DFT results

With r2SCAN+rVV10, we obtain for Ag2FeO4 in Fd-3m a total magnetic moment per atom of 0.0 μB per atom. Calculations on IrTa3B6 in Pmmn, no. 59 with PBE yield a total magnetic moment per atom of 0.0 μB per atom. With r²SCAN, we obtain for LiNi3H4 in I4/mmm (remark: the magnetic order is undecided) a total magnetic moment per atom of 0.0 μB per atom. Calculations on AgCuRb2C4 in I4/mmm, no. 139 with r²SCAN yield a total magnetic moment per atom of 0.0 μB per atom. Calculations on Ti2SiO5 in I41/amd, no. 141 with r²SCAN yield a total magnetic moment per atom of 0.0 μB per atom. With r²SCAN, we obtain for CoAsS (cobalt sulfarsenide) in P213, no. 198 a total magnetic moment per atom of 0.0 μB per atom. When Fe2O3 (R-3c) is measured, the saturation moment per atom is 0.002 μB (α (hematite), in a saturating field, along perpendicular to [111], weak ferromagnetic moment of canted antiferromagnet). With r2SCAN+U+rVV10, we obtain for hematite (ferric oxide) a total magnetic moment per atom of 0.0 μB per atom. Calculations on Bi2SiTeO8 in P-1, no. 2 with r²SCAN yield a total magnetic moment per atom of 0.0 μB per atom. With r²SCAN, we obtain for Ni2Ti3Si in Fd-3m, no. 227 a total magnetic moment per atom of 0.3 μB per atom. With r²SCAN, we obtain for NiFeP2 in Pmc21, no. 26 a total magnetic moment per atom of 0.0 μB per atom. Calculations on HgCH3Cl in P21/m, no. 11 with r2SCAN+D4 yield a total magnetic moment per atom of 0.0 μB per atom. Calculations on RbYbF3 in Pm-3m with r2SCAN+rVV10 (remark: the magnetic order is undecided) yield a total magnetic moment per atom of 0.0 μB per atom. Calculations on 1T-Gd2CCl2 with r2SCAN+rVV10 (remark: the magnetic order is undecided) yield a total magnetic moment per atom of 0.0 μB per atom. Calculations on Sr4HfN4 in P-1 with PBE yield a total magnetic moment per atom of 0.0 μB per atom. With HSE06, we obtain for SrB2O3F2 in P321, no. 150 a total magnetic moment per atom of 0.0 μB per atom. With r²SCAN, we obtain for K3NCl6 in C2/m, no. 12 a total magnetic moment per atom of 0.0 μB per atom. Calculations on CsAgF4 in C2/m with r²SCAN yield a total magnetic moment per atom of 0.0 μB per atom. With r2SCAN+rVV10, we obtain for Hf2OSe3 in P-3m1, no. 164 a total magnetic moment per atom of 0.0 μB per atom. Calculations on Mg2ScO5B in P2/m, no. 10 with r²SCAN yield a total magnetic moment per atom of 0.0 μB per atom. With r²SCAN, we obtain for GaMnCrC in R3m, no. 160 a total magnetic moment per atom of 1.2 μB per atom. Calculations on Al2EuC2 in P-3m1, no. 164 with PBE yield a total magnetic moment per atom of 1.4 μB per atom. Calculations on GaMnP2 in I-42d, no. 122 with r²SCAN yield a total magnetic moment per atom of 1.0 μB per atom. With r2SCANh, we obtain for Al5Ga3Cd4S16 in I-4, no. 82 a total magnetic moment per atom of 0.0 μB per atom. Calculations on Ta2Fe2Mn3O12 in P1, no. 1 with r²SCAN yield a total magnetic moment per atom of 0.0 μB per atom. Calculations on Cs3NaAu4 in P4/mmm with r²SCAN yield a total magnetic moment per atom of 0.0 μB per atom. Calculations on MnTeO4 in I41md with PBE+U yield a total magnetic moment per atom of 0.8 μB per atom. Calculations on ThCe2Br10 in I4/mmm, no. 139 with r2SCAN+U (remark: the magnetic order is undecided) yield a total magnetic moment per atom of 0.2 μB per atom. With r²SCAN, we obtain for Cd3CuRbS4 in R3m, no. 160 a total magnetic moment per atom of 0.0 μB per atom. With r²SCAN, we obtain for Bi3AuAg2Ba3 in P63/mmc, no. 194 a total magnetic moment per atom of 0.0 μB per atom. Calculations on FeCs3S3 in C2/m, no. 12 with r2SCAN+rVV10 yield a total magnetic moment per atom of 0.0 μB per atom. With r²SCAN, we obtain for Pt2MgSc in P4/mmm, no. 123 a total magnetic moment per atom of 0.0 μB per atom. Calculations on Co4ZnO5 in I-4m2, no. 119 with r2SCAN+U yield a total magnetic moment per atom of 0.0 μB per atom.